Simulation summary

| compound | space group | system | method | remark | result |
|---|---|---|---|---|---|
| cubic ScAl | Pm-3m | F trapped at a vacancy of Sc | PBEsol on rescaled r2SCAN geometries | not checked against measurements | log10 of the vacancy concentration per host atom required to trap 50% of the F at 100 °C -4.8; log10 of the vacancy concentration per host atom required to trap 50% of the F at 400 °C -3.0; log10 of the vacancy concentration per host atom required to trap 50% of the F at 800 °C -2.1 |
| cubic Ge (germanium) | Fd-3m | in compression along [100], other stresses relaxed | r²SCAN | - | lateral strain normal to both the load axis and [010] at 0.8% axial compression 0.2 %; lateral strain normal to both the load axis and [010] at 2% axial compression 0.5 %; lateral strain normal to both the load axis and [010] at 4% axial compression 1.1 %; lateral strain normal to both the load axis and [010] at 6% axial compression 1.8 %; lateral strain normal to both the load axis and [010] at 8% axial compression 2.5 %; lateral strain normal to both the load axis and [010] at 10% axial compression 3.3 % |
| α-quartz silica | P3221 | H at an interstitial site, net spin 1 μB at charge 0 and 0 μB at charge -1 | HISS | one charge is never the lowest (negative U); such values missed their lab check | structural relaxation energy of the q = 0 state from the atomic positions of the q = -1 state 2.88 eV; structural relaxation energy of the q = -1 state from the atomic positions of the q = 0 state 2.79 eV |
| amorphous InGaZnO4 | - | In atom (bonded to 5 O; to 6 O without the defect; 2.64 Å from the defect) at an O vacancy holding two H (charge +2; as one H on metal and a hydroxyl; the missing O was bonded to 2 In and 1 Zn; nearest metals In at 2.0 Å, In at 2.3 Å, Zn at 2.7 Å, Ga at 3.4 Å and Ga at 3.6 Å) | r²SCAN | not checked against measurements; a learned potential made the glass; the structure isn't a minimum in HSE06; without the cell's charged background, about 0.2 eV higher per unit of positive charge; with the core hole its sign may differ | initial-state In 1s core-level binding energy shift relative to the In average in the defect-free film 0.21 eV; initial-state In 1s core-level shift (CLS) from the same atom's binding energy in the pristine structure 0.05 eV |
| the gas-phase dissociative electron attachment e⁻ + CuBr2 → CuBr⁻ + Br | - | - | ωB97M-V//ωB97X-D3(BJ) | not checked against measurements; the double hybrid and the other functionals disagree | minimum energy thermochemically required for the reaction at 0 K 0.66 eV |
| a-HfO2 (6.7 OH/nm²) | - | tetrakis(dimethylamido)hafnium adsorbed on a full inhibitor layer of benzenethiol (bound by PhSH + OH* → C6H5S* + H2O; 4.2 per nm²), 1.19 nm² cell | transition-state theory on r2SCAN+rVV10 | not checked against measurements; one patch of a glass that a learned potential made; with estimated vibrations | Arrhenius activation energy for molecular desorption (250 °C) 0.63 eV; log10 of the pre-exponential factor for molecular desorption in s⁻¹ at 250 °C 19.1; lg(k_des/s⁻¹), molecular desorption, T = 150 °C 11.5; lg(k_des/s⁻¹), molecular desorption, T = 250 °C 13.0 |
| W(OH)F4 adsorbed on W(110) | - | - | RPBE//rev-vdW-DF2 | the same calculation in rev-vdW-DF2 missed its lab check | ΔEf [W(s), HF(g), H2O(g), H2(g) reference] -3.30 eV |
| gaseous MoH3 | - | name: molybdenum trihydride | ωB97M-V without VV10//ωB97X-D3(BJ) | - | net dipole moment 2.70 D |
| RhF5/Rh(111) | - | - | optB88-vdW//rev-vdW-DF2 | the same calculation in rev-vdW-DF2 missed its lab check | adsorption energy, with more negative values meaning stronger binding -4.84 eV; energy of formation from Rh(s), HF(g) and H2(g) 1.42 eV |
| an adlayer of acac on Mo(110) | - | 1.75 nm² cell, acac: acetylacetonate | r2SCAN+rVV10//rev-vdW-DF2 | not checked against measurements | adlayer energy of formation normalized per adsorbate, 0.6 adsorbates per nm², reference gases CH4, H2O and H2 2.59 eV; adlayer energy of formation normalized per adsorbate, 1.1 adsorbates per nm², reference gases CH4, H2O and H2 2.54 eV; adlayer energy of formation normalized per adsorbate, 1.7 adsorbates per nm², reference gases CH4, H2O and H2 2.55 eV; adlayer energy of formation normalized per adsorbate, 2.3 adsorbates per nm², reference gases CH4, H2O and H2 2.61 eV; adlayer energy of formation normalized per adsorbate, 2.9 adsorbates per nm², reference gases CH4, H2O and H2 2.69 eV |
| adsorbate-free Cu(111) surface | - | ordered monolayer of the phosphonic acid C8H19O3P (R-PO(OH)2 → RPO3* + H2, R = octyl), 4.55 molecules per nm², 1 per cell | BEEF-vdW on rev-vdW-DF2 geometries | not checked against measurements | energy of reaction per attached molecule starting from the unfunctionalised substrate and the gas (negative if downhill) -0.70 eV; substrate workfunction (WF) before SAM deposition 4.98 eV |
| gas-phase reaction Al(N(CH3)2)2(Me-amd) → Al(CH3NCH2)(N(CH3)2)(Me-amd) + H | - | Me-amd: N,N'-dimethylacetamidinate | ωB97M-V//PBE0-D3(BJ) | not checked against measurements | enthalpy of reaction at 298 K 367.4 kJ mol⁻¹ |